First-principles data

NiAs-type ScTe (P63/mmc) / r²SCAN / electronic DOS in a window of about ±0.4 eV centered on the Fermi energy 0.740 states/eV per atom
orthorhombic In4GaAs2Sb3 (Imm2), (100) surface, 8.9 Å thick / HSE06 (remark: doubtful: it includes the strain energy of another functional's geometry) / surface energy γ 0.42 J m-2
Pt6Al5In3Si (R3) / r²SCAN / E_form -0.79 eV atom⁻¹
Si7Ge2Sn5 (Cm), neutral Si vacancy (site 1 of 7), 42-atom cell / MS2 (remark: doubtful) / total spin magnetic moment of the cell 0.346 μ_B / highest spin magnetic moment among all atomic sites 0.069 μ_B
monoclinic Pt3Si, In dopant on a Si site, site fraction 1/8 / r2SCAN+rVV10 / electronic DOS in a window of about ±0.4 eV centered on the Fermi energy 0.353 states/eV per atom
tetragonal SrMg2PtSi (I4mm), (100) surface, 4.4 Å thick / SCAN+rVV10 / calculated Eg 0.00 eV
rhombohedral Al2B4N5As (R3), Ge dopant on an Al site (site 2 of 2), site fraction 1/8 / r2SCAN+D3(BJ) (remark: doubtful: it includes the strain energy of another functional's geometry) / energy of substitution 5.27 eV
tetragonal SrRuIrSi2 (I-4m2) / MACE-MPA-0 (machine-learned potential) / elastic modulus C44 65.52 GPa / Voigt-Reuss-Hill Poisson ratio ν_VRH 0.195 / longitudinal sound speed in the polycrystalline material 4.796 km s⁻¹ / vt (polycrystal) 2.953 km s⁻¹ / θD^el 366.9 K
tetragonal Rh5Pt3 (P4/mmm), (110) surface, 7.7 Å thick / optB88-vdW (remark: doubtful: it includes the strain energy of another functional's geometry) / surface energy γ 2.44 J m-2
orthorhombic BaZnTe2O7 (Ama2) / r2SCAN+D3(BJ) / calculated maximum gap around the Fermi energy 2.441 eV / calculated energy gap between occupied and unoccupied states 2.441 eV
tetragonal Sc4AsTe3 (I4/mmm), (100) surface, 5.7 Å thick / PBEsol / electronic DOS in a window of about ±0.2 eV centered on the Fermi energy 0.689 states/eV per atom
hexagonal Sc3Pd2Al3Si (P-62m), (10-10) surface, 6.1 Å thick / BLYP / E_vac − EF 3.24 eV
monoclinic Mg3Al2Pb10S15 (Cm), far configuration / r²SCAN (remark: doubtful) / calculated energy gap between occupied and unoccupied states 0.154 eV
monoclinic Sr2MgTeO6 (C2/m), Bi dopant on a Sr site, site fraction 1/6 / HSE06 / calculated maximum gap around the Fermi energy 3.181 eV / calculated energy gap between occupied and unoccupied states 0.000 eV
monoclinic Ag2Cr2SiS6 (C2/m), I dopant on a S site (3-fold site), site fraction 1/18 / PET-OMat-S (machine-learned potential) (remark: not the ground state) / energy of substitution 0.46 eV
orthorhombic SrAg2GeS4 (I222), (001) surface, 3.8 Å thick / PBEsol / ionization potential (IP) 5.67 eV
MgZnO2 (Cmmm), Cl substituting for O (site 3 of 4), 1 in 12 / r2SCAN+D3(BJ) / energy of substitution 5.40 eV
monoclinic HfZrS2Te2 (Cm) / HSE06+D3(BJ) (remark: doubtful: it includes the strain energy of another functional's geometry) / E_form -1.42 eV atom⁻¹
Ni (Fm-3m) / PBEsol / bulk elastic modulus 228 GPa; vs experiment: bulk modulus 186 GPa (fcc)
tetragonal PdNi4Cu4 (I4/mmm), (001) surface, 5.3 Å thick / HSEsol / E_vac − EF 4.42 eV
TaTe4I (P-1), sheet, 2 layers / rVV10 / cleavage energy Ecl 0.39 J m-2
monoclinic NaGeSbO5 (C2/c), Ga dopant on a Ge site, site fraction 1/6 / HSE06 (remark: doubtful: it includes the strain energy of another functional's geometry) / energy of substitution 2.53 eV
Ca4Sb2S (I-42d), neutral Ca interstitial, 28-atom cell, from the pure elements / r2SCAN+D3(BJ)-ATM / E_form 3.28 eV
monoclinic In7As3Sb4 (C2/m), Si dopant on an In site (next to 1 As and 5 Sb), site fraction 1/21 / rev-vdW-DF2 (remark: doubtful: it includes the strain energy of another functional's geometry) / energy of substitution 0.65 eV